First-principles data

rhombohedral K2Sn2O3 (R-3m) by HSE => theoretical Eg (direct) 1.64 eV
HfPtS4 (R-3m, no. 166) by r²SCAN+rVV10 => theoretical Eg (direct) 1.73 eV
AlBe2LiSe4 (I-4, no. 82) by r²SCAN => theoretical Eg (direct) 3.12 eV
Ga4CaSrI8 (I-4, no. 82) by r²SCAN => theoretical Eg (direct) 3.06 eV
GeAs2S (Pmn21, no. 31) by HSE => theoretical Eg (direct) 0.95 eV, theoretical fundamental gap including spin–orbit effects 0.94 eV
ordered In0.5Al0.5Sb (I-42d, no. 122) by HSE => theoretical Eg (direct) 1.26 eV, ρ 5.00 g/cm³, ΔE vs. competing phases 2 meV atom⁻¹
WAs6O12 (R-3, no. 148) by HSE => theoretical Eg (direct) 3.11 eV
GaYBa2O5 (P21/c, no. 14) by HSE => theoretical Eg (direct) 5.20 eV, theoretical fundamental gap including spin–orbit effects 5.18 eV
Se6S2 (Fddd, no. 70) by r²SCAN => theoretical Eg (direct) 1.92 eV
SiC (Pbam) by HSEsol => theoretical Eg (direct) 3.70 eV, ρ 3.21 g/cm³, ΔE vs. competing phases 60 meV atom⁻¹; vs lab value: SiC (cubic, F-43m): smallest direct gap 6.0 eV (300 K); SiC (α, P63mc): density 3.2 g/cm³ (ceramic, sintered)
Cs2Mo3O10 (C2/c) by HSE => theoretical Eg (direct) 5.15 eV, ρ 3.93 g/cm³, ΔE vs. competing phases -23 meV atom⁻¹
SrCs4O3 (Pbca, no. 61) by HSE => theoretical Eg (direct) 2.07 eV
BiLiSe2 (P41212, no. 92) by HSE => theoretical Eg (direct) 0.92 eV
GaBa2CsTe4 (Pnma, no. 62) by HSE => theoretical Eg (direct) 2.70 eV
AlZnPSe (R3m, no. 160) by r²SCAN+rVV10 => theoretical Eg (direct) 2.43 eV
TiSi2C3 (R3m, no. 160) by HSE => theoretical Eg (direct) 2.55 eV, ρ 3.71 g/cm³, ΔE vs. competing phases 289 meV atom⁻¹